First-principles data

Crystal; Case; Theory; Remark; Back-bond strength as mean ICOHP before modification, Ge–Ge bonds that stay intact at surface Ge bonding to 1 added Br [eV]; Post-modification mean ICOHP of surviving Ge-Ge back bonds at surface Ge bonded to 1 added Br [eV]
bare buckled-dimer Ge(100), p(2×2) cell, following HBr adsorption to 0.8 × 10¹⁴ molecules cm⁻²; surface area of 1.28 nm² per cell; r2SCAN+rVV10; from a provisional projection; -4.58; -4.95